Computed values

Crystal	Space group	Case	Theory	Result
Ba2PdPH	P21/m	(010) surface, 4.4 Å film	hybrid DFT (HSE06)	distance between the top and bottom atomic planes of the slab 2.913 Å; shortest nearest-neighbor distance 1.682 Å
(100) YSc$_4$N$_5$ surface	C2/m, No. 12	9.3 Å film	DFT (r2SCAN)	calculated smallest valence-to-conduction band gap at the same k-point 0.910 eV